First-principles data

Compound; Symmetry; System; Theory; Remark; Result
Ba3HfTi2O9; P-3m1; Sb substituting for Ti, 1 in 6; SCAN+rVV10; -; "net spin moment of the cell 1 μB; largest spin moment on one atom 0.213 μB"
(1 1 0) TiAu2Al surface; Fm-3m, no. 225; t_film = 11.3 Å; MS-PBEl; -; theoretical band gap 0.00 eV
CoPtCuAl5; P4mm; (110) surface, 8.0 Å film; DFT-r2SCAN; -; "density of states within about 0.2 eV of the Fermi level 0.342 states/eV per atom; spin polarisation near the Fermi level 4.23 %; largest spin moment on one atom 1.160 μB"
(1 0 0) Sc2MoGa5 surface; I4mm, no. 107; t_film = 15.3 Å; SG4; -; theoretical band gap 0.00 eV
MnCoPt2Ni2; P2/m; (001) surface, 6.3 Å film; DFT-PBEsol; -; "density of states within about 0.2 eV of the Fermi level 0.937 states/eV per atom; spin polarisation near the Fermi level -12.98 %; largest spin moment on one atom 3.391 μB"
Ba3LaAg4; P4/mmm, no. 123; -; DFT-r2SCAN; -; volume 32.3 Å³/atom
CoRhF6; R-3; (11-20) surface, 7.4 Å film; DFT-r2SCAN; doubtful: the reference from which the result counts may be unsound; surface energy 0.84 J/m2
(11-20) Sr6Pt2Au surface; P-31m, no. 162; t_film = 11.1 Å; HISS; doubtful; density of states within about 0.2 eV of the Fermi level 0.457 states/eV per atom
CaIr2Sn2; Cmme, no. 67; substitutional Zr impurity at the Ca site (Zr_Ca), substituted fraction x = 1/6; optB88-vdW; doubtful: it includes the strain energy of another functional's geometry; substitution energy 0.88 eV
FeCo5; Cmmm; (010) surface, 21.0 Å film; DFT-PBEsol; -; "density of states within about 0.2 eV of the Fermi level 1.100 states/eV per atom; spin polarisation near the Fermi level -65.98 %; largest spin moment on one atom 2.605 μB"
SrCa2Al; P4mm, no. 99; -; DFT-r2SCAN; -; "lattice constant a 3.906 Å; lattice constant c 9.675 Å; density 2.191 g/cm³; mean distance to the nearest neighbour 3.447 Å; shortest distance between two atoms 3.227 Å"
Re3Cl8F; Cm, no. 8; two solute atoms far from each other; TM; -; "theoretical widest gap near the Fermi level 0.956 eV; theoretical gap between filled and empty levels 0.956 eV"
ZnGeSn2O6; R3, no. 146; substitutional In impurity at the Ge site (In_Ge), substituted fraction x = 1/4; DFT-r2SCAN; doubtful; substitution energy -1.96 eV
MoSi; P4/nmm; neutral Mo vacancy, 32-atom cell; DFT-r2SCAN; -; density of states within about 0.4 eV of the Fermi level 0.379 states/eV per atom
La2Ni4GeSi3; P-4m2; neutral La-on-Ni antisite (site 2 of 3), 30-atom cell, from the pure elements; SevenNet-l3i5 (machine-learned potential); -; formation energy 3.37 eV
InAl2P2As; Imm2, no. 44; -; DFT-PBEsol; -; volume 22.8 Å³/atom